First-principles data

SevenNet-0 (machine-learned potential) predicts that cubic strontium hafnium oxide (Sr₆HfO₈) (Fm-3m) has a lowest Γ-point phonon frequency excluding acoustic modes (imaginary reported as negative) of 71.41 cm^-1. DFT (LDA) predicts that trigonal ZrTiGeS₆ (P3m1) has a mean atomic volume of 19 Å^3/atom. DFT-HSE06 gives monoclinic GeSnS₂Se₂ (Pm) (lattice parameters set to HfSnS₂Se₂ values) a calculated direct band gap of 1.320 eV. rVV10 gives cubic intermetallic CrCo₃ (Pm-3m) a formation enthalpy of 0.0 eV/atom. PET-OMAD-S (machine-learned potential) gives hexagonal aluminum indium arsenide (AlIn₂As₃) (P6₃22) a modulus of rigidity (Hill average) of 15.34 GPa, a VRH Young's modulus of 42.90 GPa, a maximum phonon frequency at Γ (simulation cell) of 211.9 cm^-1, a mixing energy relative to AlAs and InAs in the P63/mmc structure of 52.96 meV per atom, a νH of 0.398 and a speed of sound (longitudinal, polycrystalline) of 3.825 km s⁻¹. DFT (LDA) gives TiSTe (P-3m1) a mean atomic volume of 21 Å^3/atom. HSEsol gives orthorhombic intermetallic Ta₂Ni (Fmmm) a density of states within about 0.2 eV of the Fermi energy of 0.664 states/eV per atom and an average electron speed at the Fermi level of 5.018 10⁵ m/s. DFT-HSE06 predicts that cubic nickel aluminum germanide (NiAlGe) (F-43m) (under uniaxial strain of +1.6% in the [110] direction) has a lowest Γ-point phonon frequency excluding acoustic modes (imaginary reported as negative) of 203.1 cm^-1. PET-MAD-S 1.6 (machine-learned potential) predicts that In4NPAs2 (Amm2) has a modulus of rigidity (Hill average) of 28.85 GPa, a VRH Young's modulus of 76.06 GPa, a νH of 0.318, a calculated Vickers hardness (empirical relation) of 4.357 GPa, a speed of sound (longitudinal, polycrystalline) of 4.380 km s⁻¹ and a transverse elastic wave velocity in the polycrystal of 2.262 km s⁻¹. r2SCAN+SOC gives Pt3Zn5 (Cmmm) a density of states within about 0.2 eV of the Fermi energy of 0.242 states/eV per atom. DFT-r2SCAN gives orthorhombic Rb₂In₄IClBr₄ (Cmmm) an average ε∞ of 4.282 and a polarization-averaged long-wavelength refractive index of 2.069. DFT-r2SCAN predicts that tetragonal ZnCdGeSe₄ (I-4) (remark: doubtful) has a directionally averaged hole effective mass (harmonic mean) of 0.796 m₀.